Crystal & Symmetry & Theory & Mean surface energy of the equilibrium morphology [J/m2] & Surface area fraction of the dominant form on the equilibrium crystal shape [%] & Wulff shape flatness & Elongation of the Wulff shape & Sphericity (Wulff construction) & Nanoparticle formation energy (size 5 nm) [eV per atom] \\
\hline
TaAlO4 & P42/n & r2SCAN & 0.55 & 45 & 1 & 2.61 & 0.84 & -2.985 \\